Crystal & Symmetry & Case & Functional & Result & experiment \\
\hline
trigonal NiSbTe & P3m1 & wavelength: 633, thickness: 10 & PBE, for the best-conducting or the mean polarisation & lowest plasmon energy (best-conducting or mean polarization) 16.81 eV & - \\
monoclinic CuGeSiP$_3$ & Cc & - & HSE & calculated bandgap energy 0.88 eV & - \\
rhombohedral CaMgTi$_2$O$_6$ & R3 & - & r²SCAN & D$_{calc}$ 3.90 g cm⁻³; energy relative to competing phases 47 meV atom⁻¹; E$_{coh}$ per atom 6.32 eV/atom & - \\
rhombohedral GeS & R3m & - & r2SCAN, of the electrons alone, at long wavelengths & optical refractive index 2.514; birefringence Δn 0.712 & GeS (Pnma): refractive index = 3.48 (at 589 nm) \\